First-principles data

- CH2OH adsorbed on Ru(10-15) precovered with 1.2 dmbd per nm², 1.69 nm² cell, dmbd: 2,3-dimethylbutadiene: optB88-vdW//rev-vdW-DF2 (remark: the same calculation in rev-vdW-DF2 missed its lab check on clean surfaces; the clean surface's cell may differ in width) adsorption energy penalty vs. the clean surface (positive = weaker binding) -0.01 eV
- MoCl5 adsorbed on Mo(321) precovered with 7.2 Cl per nm², 1.11 nm² cell: rev-vdW-DF2 (remark: this method missed its lab check on clean surfaces; the layer rearranges into a higher form than its reference, and a lower one may exist; an adsorbed state may be short-lived; it may split as it lands) adsorption energy penalty vs. the clean surface (positive = weaker binding) 4.09 eV
- (CH3)2NNH2 adsorbed on Rh(111) precovered with 2.5 Me-amd per nm², 1.57 nm² cell, Me-amd: N,N'-dimethylacetamidinate: rev-vdW-DF2 (remark: this method missed its lab check on clean surfaces; the clean surface's cell may differ in width) adsorption energy penalty vs. the clean surface (positive = weaker binding) 0.70 eV